First-principles data

| Crystal | Symmetry | Case | Method | Result | experimental value |
|---|---|---|---|---|---|
| δ′-NbN | - | O<sub>N</sub>, site fraction 1/18 | GGA-PBEsol | lattice constant a 2.956 Å; c-axis length 5.523 Å; mean distance between the dopant and its 6 nearest neighbours 2.229 Å; atomic volume change ΔΩ/Ω<sub>0</sub> 0.242 % | - |
| rhombohedral perovskite BiAlO<sub>3</sub> | - | Ge<sub>Bi</sub>, site fraction 1/8 | GGA-PBEsol | lattice constant a 5.347 Å; c-axis length 13.27 Å; mean distance between the dopant and its 6 nearest neighbours 2.221 Å; atomic volume change ΔΩ/Ω<sub>0</sub> -0.418 % | - |
| In8Te2Se3S3 | P3m1 | - | PBE+D3(BJ) | lattice constant a 4.057 Å; c-axis length 33.04 Å; density 5.314 g/cm³; average nearest-neighbor distance 2.665 Å; In–neighbour distance averaged over the 4 closest atoms 2.699 Å | - |
| Fe2Co3Pt3 | P-4m2 | Cu substituting for Fe (next to 8 Co and 4 Pt), 25% Cu | GGA-PBEsol | lattice constant a 3.708 Å; c-axis length 7.322 Å; mean distance between the dopant and its 12 nearest neighbours 2.578 Å; atomic volume change ΔΩ/Ω<sub>0</sub> 0.115 % | - |
| SnSi<sub>3</sub> | #146 | Ga<sub>Sn</sub> (site 3 of 3), site fraction 1/6 | GGA-PBE | lattice constant a 6.947 Å; c-axis length 20.05 Å; mean distance between the dopant and its 4 nearest neighbours 2.501 Å; atomic volume change ΔΩ/Ω<sub>0</sub> -1.974 % | - |
| SnCuO<sub>2</sub> | #99 | Li<sub>Cu</sub>, site fraction 1/8 | rVV10 | lattice constant a 3.886 Å; c-axis length 4.191 Å; mean distance between the dopant and its 4 nearest neighbours 2.056 Å; atomic volume change ΔΩ/Ω<sub>0</sub> -2.168 % | - |
| CdCaO<sub>2</sub> | #115 | - | GGA-PBEsol | lattice constant a 3.748 Å; c-axis length 4.741 Å | - |
| ZrS | P4/nmm | - | DFT-LDA | lattice constant a 3.556 Å; c-axis length 5.358 Å; density 6.044 g/cm³; average nearest-neighbor distance 2.575 Å; minimum interatomic distance 2.575 Å | a = 3.55, c = 6.31 Å (tetragonal) |
| InBNP | #160 | - | GGA-PBE | lattice constant a 3.391 Å; c-axis length 17.00 Å | - |
| Ru<sub>4</sub>Ge<sub>3</sub>Si | #146 | Co<sub>Ru</sub> (next to 6 Ge, 6 Ru and 1 Si), site fraction 1/16 | r²SCAN | lattice constant a 6.821 Å; c-axis length 8.285 Å; mean distance between the dopant and its 13 nearest neighbours 2.730 Å; atomic volume change ΔΩ/Ω<sub>0</sub> -0.728 % | - |
| K3GaO3 | C2/m | Rb substituting for K (6-fold site), 1 in 12 | GGA-PBEsol | lattice constant a 7.140 Å; cell length b 11.01 Å; c-axis length 6.453 Å; mean distance between the dopant and its 6 nearest neighbours 2.829 Å; atomic volume change ΔΩ/Ω<sub>0</sub> 1.076 % | - |
| AgIn<sub>3</sub> | #194 | Mn<sub>Ag</sub>, site fraction 1/6 | GGA-PBEsol | lattice constant a 8.979 Å; c-axis length 2.969 Å; mean distance between the dopant and its 8 nearest neighbours 2.854 Å; atomic volume change ΔΩ/Ω<sub>0</sub> -0.470 % | - |